Computed values

zinc monoxide (ZnO), substitutional Na impurity at the Zn site paired with a substitutional Na impurity at the Zn site (Na$_{\mathrm{Zn}}$–Na$_{\mathrm{Zn}}$), charge -1, spin 1/2, about Cs symmetry, nucleus: Zn with 4 O at 1.96 to 1.98 Å, 4.81 Å from the atom with the most spin, mean of 2 alike | r²SCAN on HSE06 geometries | quadrupole coupling constant of ⁶⁷Zn -2.77 MHz | net spin within the atom's Voronoi cell 0.003 electrons
indium gallium zinc oxide (InGaZnO$_4$) (P2/m, monoclinic), substitutional Mg impurity at the Zn site paired with a substitutional W impurity at the In site (Mg$_{\mathrm{Zn}}$–W$_{\mathrm{In}}$), Ga and Zn ordered in rows, charge +1, spin 1, on the In site with 6 O at a mean 2.19 Å, about C1 symmetry, nucleus: Zn with 4 O at 1.96 to 2.04 Å, 3.55 Å from the atom with the most spin | DD-PBE0 on HSE06 geometries (remark: sensitive to the k-mesh) | quadrupole coupling constant of ⁶⁷Zn 7.93 MHz | net spin within the atom's Voronoi cell 0.002 electrons